## low-density a-SiO2, one Xe atom
r2SCAN+rVV10 results
remark: not checked against measurements; the glass is a bond-switching model; in some cells the top is approximate, as no saddle converged
overall permeation barrier along the optimal minimum-energy path (MEP) through the glass, referenced to the isolated gas species (5-cell median): 0.40 eV
permeation activation energy EP including zero-point energy (highest point of the easiest path across the glass, gas-phase reference, 5-cell median): 0.41 eV
energy barrier for diffusion along the easiest path through the glass (highest point minus lowest-energy site, median of 5 supercells): 0.78 eV
ZPE-corrected Ea for diffusion (energy maximum on the lowest-barrier route through the amorphous solid, relative to the deepest site, median of 5 cells): 0.78 eV

## porous organosilicate glass (SiCOH) with two methyl groups to three Si (modelled as Si27C18O45H54), one He atom, at one cell's bottleneck, centred 2.95 Å from the nearest atom of the undisturbed glass, closest contact He to H 2.98 Å
rev-vdW-DF2 on r2SCAN+rVV10 geometries results
remark: not checked against measurements; the glass is a bond-switching model; the top is approximate, as no saddle converged
overall permeation barrier along the optimal minimum-energy path (MEP) through the glass, referenced to the isolated gas species: -0.02 eV
migration energy Em (deepest site to the peak of the lowest-barrier path across the glass): 0.02 eV